GaAl3O6 (R3), ion: Cu, by: interstitial, directions: 1 by r2SCAN (on a learned potential's structures, which DFT didn't relax again where its forces were small, with any size correction from that potential's own relaxations) -> migration barrier for interstitial Cu 1.19 eV
barium tetragermanate (P$\bar{6}$c2, #188), ion: Cu, by: interstitial, directions: 1 by r2SCAN (on a learned potential's structures, which DFT didn't relax again where its forces were small, with any size correction from that potential's own relaxations) -> migration barrier for interstitial Cu 1.27 eV
Zn4P6N12Te (I-43m), ion: Cu, by: interstitial, directions: 1 by r2SCAN (on a learned potential's structures, which DFT didn't relax again where its forces were small, with any size correction from that potential's own relaxations) -> migration barrier for interstitial Cu 1.38 eV
cubic pyrochlore calcium pyrotantalate by r2SCAN (on a learned potential's structures, which DFT didn't relax again where its forces were small, with any size correction from that potential's own relaxations) -> migration barrier for interstitial Cu 1.89 eV